Calculated properties

1. the reaction 2 Zn(C2H5)2(g) + WO2Cl2(g) → W(s) + 2 Zn(C2H5)Cl(g) + C2H4(g) + 2 CO(g) + 3 H2(g): r²SCAN+rVV10//rev-vdW-DF2 (remark: this method missed its lab check, putting depositions too far uphill) reaction energy (electronic) 3.94 eV, reaction free energy at 200 °C with each gas at 1 bar 0.10 eV, reaction free energy at 300 °C with each gas at 1 bar -0.56 eV, reaction free energy at 400 °C with each gas at 1 bar -1.22 eV
2. the reaction 1/2 [ScBr3]2(g) + 7/2 Si2Cl6(g) → ScSi(s) + 3 SiBrCl3(g) + 3 SiCl4(g): RPBE//rev-vdW-DF2 (remark: this method missed its lab check, putting depositions too far uphill) reaction energy (electronic) 1.23 eV, reaction free energy at 200 °C with each gas at 1 bar 0.07 eV, reaction free energy at 300 °C with each gas at 1 bar -0.14 eV, reaction free energy at 400 °C with each gas at 1 bar -0.35 eV
3. reaction Zr(N(CH3)2)3Cp(g) + 2 SiH3N(CH3)2(g) → ZrSi2(s) + 5 CH3NCH2(g) + 5/2 C2H4(g) + 3 H2(g): RPBE//rev-vdW-DF2 (remark: this method missed its lab check, putting depositions too far uphill) reaction energy (electronic) 5.09 eV, reaction free energy at 200 °C with each gas at 1 bar -0.64 eV, reaction free energy at 300 °C with each gas at 1 bar -1.70 eV, reaction free energy at 400 °C with each gas at 1 bar -2.76 eV
4. reaction PtF6(g) + 6 CH3CH2I(g) + 3 H2(g) → Pt(s) + 6 C2H4(g) + 6 HF(g) + 6 HI(g): RPBE//rev-vdW-DF2 (remark: this method missed its lab check, putting depositions too far uphill) reaction energy (electronic) -2.80 eV, reaction free energy at 200 °C with each gas at 1 bar -8.89 eV, reaction free energy at 300 °C with each gas at 1 bar -10.03 eV, reaction free energy at 400 °C with each gas at 1 bar -11.16 eV
5. the reaction Rh(hfac)(CO)2(g) + 17/2 H2(g) → Rh(s) + 4 CO(g) + 3 CH4(g) + 6 HF(g), hfac: hexafluoroacetylacetonate: optB88-vdW//rev-vdW-DF2 (remark: this method missed its lab check, putting depositions too far uphill) reaction energy (electronic) -3.05 eV, reaction free energy at 200 °C with each gas at 1 bar -5.51 eV, reaction free energy at 300 °C with each gas at 1 bar -6.21 eV, reaction free energy at 400 °C with each gas at 1 bar -6.88 eV
6. reaction Ru(C6H6)(chd)(g) + 17/2 CH3OH(g) → Ru(s) + 17/2 CO(g) + 12 CH4(g), chd: 1,3-cyclohexadiene: optB88-vdW//rev-vdW-DF2 (remark: this method missed its lab check, putting depositions too far uphill) reaction energy (electronic) -1.14 eV, reaction free energy at 200 °C with each gas at 1 bar -9.77 eV, reaction free energy at 300 °C with each gas at 1 bar -11.31 eV, reaction free energy at 400 °C with each gas at 1 bar -12.83 eV
7. the reaction Cu(hfac)(vtms)(g) + 1/2 N2H4(g) → Cu(s) + Hhfac(g) + vtms(g) + 1/2 NHNH(g), Hhfac: hexafluoroacetylacetone (enol), hfac: hexafluoroacetylacetonate, vtms: vinyltrimethylsilane, SiC5H12: r²SCAN+rVV10//rev-vdW-DF2 (remark: this method missed its lab check, putting depositions too far uphill) reaction energy (electronic) 0.77 eV, reaction free energy at 200 °C with each gas at 1 bar -0.19 eV, reaction free energy at 300 °C with each gas at 1 bar -0.37 eV, reaction free energy at 400 °C with each gas at 1 bar -0.55 eV
8. reaction 3 MoO2Br2(g) + 4 N2H4(g) → Mo(s) + 2 MoOBr3(g) + 4 H2(g) + 4 N2(g) + 4 H2O(g): RPBE//rev-vdW-DF2 (remark: this method missed its lab check, putting depositions too far uphill) reaction energy (electronic) -0.81 eV, reaction free energy at 200 °C with each gas at 1 bar -6.65 eV, reaction free energy at 300 °C with each gas at 1 bar -7.62 eV, reaction free energy at 400 °C with each gas at 1 bar -8.60 eV
9. reaction Ti(CH3CH(CH3)O)4(g) + 1/2 [AlI3]2(g) + 3/2 H2(g) → TiAl(s) + 2 CH3CH(CH3)OH(g) + 2 CH3C(CH3)O(g) + 3 HI(g): rev-vdW-DF2 (remark: this method missed its lab check, putting depositions too far uphill) reaction energy (electronic) 8.15 eV, reaction free energy at 200 °C with each gas at 1 bar 4.76 eV, reaction free energy at 300 °C with each gas at 1 bar 4.12 eV, reaction free energy at 400 °C with each gas at 1 bar 3.49 eV
10. reaction 3 Pt(s) + Al(CH3)3(g) → Pt3Al(s) + 3/4 C(s) + 9/4 CH4(g): RPBE//rev-vdW-DF2 (remark: this method missed its lab check, putting depositions too far uphill) reaction energy (electronic) -3.90 eV, reaction free energy at 200 °C with each gas at 1 bar -4.23 eV, reaction free energy at 300 °C with each gas at 1 bar -4.30 eV, reaction free energy at 400 °C with each gas at 1 bar -4.36 eV
11. reaction of Co(CO)3(NO)(g) with 2 SiH2I2(g) to give CoSi2(s), 3 CO(g), NO(g) and 4 HI(g): RPBE//rev-vdW-DF2 (remark: this method missed its lab check, putting depositions too far uphill) reaction energy (electronic) 4.72 eV, reaction free energy at 200 °C with each gas at 1 bar 1.31 eV, reaction free energy at 300 °C with each gas at 1 bar 0.68 eV, reaction free energy at 400 °C with each gas at 1 bar 0.05 eV
12. the reaction 1/2 [RuCl2(CO)3]2(g) + 7 AlH3(N(CH3)3)(g) → RuAl6(s) + AlHCl2(g) + 7 N(CH3)3(g) + 3 CO(g) + 10 H2(g): r²SCAN+rVV10//rev-vdW-DF2 (remark: this method missed its lab check, putting depositions too far uphill) reaction energy (electronic) -0.35 eV, reaction free energy at 200 °C with each gas at 1 bar -9.14 eV, reaction free energy at 300 °C with each gas at 1 bar -10.83 eV, reaction free energy at 400 °C with each gas at 1 bar -12.53 eV
13. reaction Cu(hfac)2(g) + 2 Al(CH3CH(CH2)CH3)3(g) → CuAl2(s) + 3/2 CF3CHCHC(CF3)O(g) + 6 CH3C(CH2)CH3(g) + 5/2 CO(g) + H2(g) + 3 HF(g), hfac: hexafluoroacetylacetonate: r²SCAN+rVV10//rev-vdW-DF2 (remark: this method missed its lab check, putting depositions too far uphill) reaction energy (electronic) 5.52 eV, reaction free energy at 200 °C with each gas at 1 bar -3.75 eV, reaction free energy at 300 °C with each gas at 1 bar -5.50 eV, reaction free energy at 400 °C with each gas at 1 bar -7.24 eV
14. reaction 60/13 ZrAl3(s) + [Al(N(CH3)2)3]2(g) → 32/13 Al4C3(s) + 6 AlN(s) + 60/13 ZrC(s) + 18 H2(g): optB88-vdW//rev-vdW-DF2 (remark: this method missed its lab check, putting depositions too far uphill) reaction energy (electronic) -15.01 eV, reaction free energy at 200 °C with each gas at 1 bar -27.85 eV, reaction free energy at 300 °C with each gas at 1 bar -29.66 eV, reaction free energy at 400 °C with each gas at 1 bar -31.51 eV
15. reaction Ni(acac)2(g) + 3 SiH2I2(g) → NiSi(s) + 2 SiI3OC(CH3)(CHC(CH3)(O))(g) + 3 H2(g), acac: acetylacetonate: optB88-vdW//rev-vdW-DF2 (remark: this method missed its lab check, putting depositions too far uphill) reaction energy (electronic) -2.33 eV, reaction free energy at 200 °C with each gas at 1 bar -2.52 eV, reaction free energy at 300 °C with each gas at 1 bar -2.55 eV, reaction free energy at 400 °C with each gas at 1 bar -2.58 eV
16. net deposition reaction TiF4 (g) + 4 SiH2Cl2 (g) -> TiSi2 (s) + 2 SiF2 (g) + 8 HCl (g): rev-vdW-DF2 (remark: this method missed its lab check, putting depositions too far uphill) reaction energy (electronic) 7.79 eV, reaction free energy at 200 °C with each gas at 1 bar 4.49 eV, reaction free energy at 300 °C with each gas at 1 bar 3.85 eV, reaction free energy at 400 °C with each gas at 1 bar 3.21 eV
17. reaction Ni(EtCp)2(g) + Al(CH3)3(g) + 1/2 H2(g) → NiAl(s) + 2 cyclo[C(CHCH3)CHCHCHCH](g) + 3 CH4(g): RPBE//rev-vdW-DF2 (remark: this method missed its lab check, putting depositions too far uphill) reaction energy (electronic) -2.32 eV, reaction free energy at 200 °C with each gas at 1 bar -3.76 eV, reaction free energy at 300 °C with each gas at 1 bar -4.05 eV, reaction free energy at 400 °C with each gas at 1 bar -4.33 eV
18. reaction CoCp2(g) + 10 O2(g) → Co(s) + 10 CO2(g) + 5 H2(g): rev-vdW-DF2 (remark: this method missed its lab check, putting depositions too far uphill) reaction energy (electronic) -41.04 eV, reaction free energy at 200 °C with each gas at 1 bar -43.48 eV, reaction free energy at 300 °C with each gas at 1 bar -43.88 eV, reaction free energy at 400 °C with each gas at 1 bar -44.29 eV
19. reaction NiCp(NO)(g) + 2 SiH3N(CH3)2(g) → NiSi2(s) + 2 CH3NCH2(g) + 3/2 C2H2(g) + HCN(g) + CO(g) + 9/2 H2(g): r²SCAN+rVV10//rev-vdW-DF2 (remark: this method missed its lab check, putting depositions too far uphill) reaction energy (electronic) 5.47 eV, reaction free energy at 200 °C with each gas at 1 bar 0.09 eV, reaction free energy at 300 °C with each gas at 1 bar -0.87 eV, reaction free energy at 400 °C with each gas at 1 bar -1.83 eV
20. reaction Ir(hfac)(CO)2(g) + 3/2 HCHO(g) → Ir(s) + 2 CF3CHO(g) + 1/2 C2H4(g) + 7/2 CO(g), hfac: hexafluoroacetylacetonate: rev-vdW-DF2 (remark: this method missed its lab check, putting depositions too far uphill) reaction energy (electronic) 2.73 eV, reaction free energy at 200 °C with each gas at 1 bar -0.32 eV, reaction free energy at 300 °C with each gas at 1 bar -0.90 eV, reaction free energy at 400 °C with each gas at 1 bar -1.48 eV
21. Ni(CO)4(g) + 4 H2O2(g) → Ni(s) + 4 CO2(g) + 4 H2O(g): RPBE//rev-vdW-DF2 (remark: this method missed its lab check, putting depositions too far uphill) reaction energy (electronic) -14.11 eV, reaction free energy at 200 °C with each gas at 1 bar -15.66 eV, reaction free energy at 300 °C with each gas at 1 bar -15.98 eV, reaction free energy at 400 °C with each gas at 1 bar -16.28 eV
22. reaction 5 MoCl5(g) + 37/4 SiH2Cl2(g) → Mo5Si3(s) + 25/4 SiCl4(g) + 37/2 HCl(g): optB88-vdW//rev-vdW-DF2 (remark: this method missed its lab check, putting depositions too far uphill) reaction energy (electronic) -3.02 eV, reaction free energy at 200 °C with each gas at 1 bar -8.46 eV, reaction free energy at 300 °C with each gas at 1 bar -9.52 eV, reaction free energy at 400 °C with each gas at 1 bar -10.59 eV
23. reaction MoCl4(g) + 2 SiH3Cl(g) → MoSi2(s) + 6 HCl(g): optB88-vdW//rev-vdW-DF2 (remark: this method missed its lab check, putting depositions too far uphill) reaction energy (electronic) 1.00 eV, reaction free energy at 200 °C with each gas at 1 bar -0.59 eV, reaction free energy at 300 °C with each gas at 1 bar -0.90 eV, reaction free energy at 400 °C with each gas at 1 bar -1.22 eV
24. the reaction TaH3Cp2(g) + Si2H6(g) → TaSi2(s) + 2 CpH(g) + 7/2 H2(g): rev-vdW-DF2 (remark: this method missed its lab check, putting depositions too far uphill) reaction energy (electronic) -0.78 eV, reaction free energy at 200 °C with each gas at 1 bar -2.88 eV, reaction free energy at 300 °C with each gas at 1 bar -3.30 eV, reaction free energy at 400 °C with each gas at 1 bar -3.72 eV